formula & system & method & remark & desorption energy of the gas-phase product [eV] \\
\hline
α-cristobalite SiO$_{2}$(101) with 4.9 OCH$_{3}$ per nm² & etch step (*O)3Si(OCH3) + HF(g) + NH3(g) → (*O)2SiF(OCH3) + *OH + NH3(g) (HF breaking the Si-O back bond, with NH3 as the proton's relay), 1.63 nm² cell & rev-vdW-DF2//r2SCAN+rVV10 & not checked against measurements; a better way to the gas may need less & 0.56 \\